Computed values

r2SCAN run on OSeU (100) (P4/nmm), 3.8-Å-thick slab (remark: doubtful) finished: mean density of states in a window of roughly ±0.2 eV centred on EF = 0.336 states/eV per atom, spin polarisation of the electronic states near the Fermi level = 100 %
r2SCAN run on Ca2Cu4Ga2La (001) (C2/m), 16.1-Å-thick slab (remark: doubtful) finished: mean density of states in a window of roughly ±0.2 eV centred on EF = 0.655 states/eV per atom
vdW-DF-cx run on Co3NiRh2 (11-20) (P3m1), 7.7-Å-thick slab finished: mean density of states in a window of roughly ±0.2 eV centred on EF = 1.513 states/eV per atom, spin polarisation of the electronic states near the Fermi level = -34.80 %, largest local magnetic moment (spin contribution) = 1.901 μ_B
HISS run on GeNbTi (101) (P4/nmm), 9.7-Å-thick slab finished: mean density of states in a window of roughly ±0.2 eV centred on EF = 0.661 states/eV per atom
PBEsol run on PtAg (Pmmn), (010) surface, 9.4 Å film (remark: doubtful: the cells may differ in a second way, such as a distortion that only some of them made, so their differences needn't come from the stated change) finished: mean density of states in a window of roughly ±0.2 eV centred on EF = 0.608 states/eV per atom
r2SCAN run on BiCaRh (110) (Pnma), 7.9-Å-thick slab finished: mean density of states in a window of roughly ±0.2 eV centred on EF = 0.745 states/eV per atom
BLYP run on Ba2Cu4Zn5 (C2/m), (001) surface, 12.4 Å film finished: mean density of states in a window of roughly ±0.2 eV centred on EF = 0.470 states/eV per atom
PBEsol run on Ti5WZn2 (I4/mmm) finished: mean density of states in a window of roughly ±0.2 eV centred on EF = 1.392 states/eV per atom, C11 = 225.7 GPa, C12 = 76.70 GPa, C13 = 115.2 GPa, C33 = 153.4 GPa, C44 = 65.42 GPa
r2SCAN run on Nb2MnPd (P4/mmm), (110) surface, 6.1 Å film (remark: doubtful) finished: mean density of states in a window of roughly ±0.2 eV centred on EF = 0.539 states/eV per atom
WC run on MgSnZr2 (100) (I4/mmm), 6.5-Å-thick slab finished: mean density of states in a window of roughly ±0.2 eV centred on EF = 0.964 states/eV per atom
LDA run on Ni2CuAl (I-4m2) finished: mean density of states in a window of roughly ±0.2 eV centred on EF = 0.513 states/eV per atom, ⟨vF⟩ = 4.759 10⁵ m/s
TM run on Hf2ScSi2 (100) (P4/mbm), 14.0-Å-thick slab finished: mean density of states in a window of roughly ±0.2 eV centred on EF = 1.085 states/eV per atom
optB88-vdW run on MgRhY (010) (Pnma), 8.1-Å-thick slab (remark: doubtful) finished: mean density of states in a window of roughly ±0.2 eV centred on EF = 0.541 states/eV per atom
HSE06 run on Al2Ni (100) (I4/mmm), 6.0-Å-thick slab (remark: doubtful) finished: mean density of states in a window of roughly ±0.2 eV centred on EF = 0.369 states/eV per atom
PBEsol+D3 run on Au2Ca2Zn (100) (P4/mbm), 11.0-Å-thick slab (remark: doubtful) finished: mean density of states in a window of roughly ±0.2 eV centred on EF = 0.450 states/eV per atom
WC run on Ti2PtCuAl2 (P-6m2), (11-20) surface, 8.7 Å film finished: mean density of states in a window of roughly ±0.2 eV centred on EF = 0.972 states/eV per atom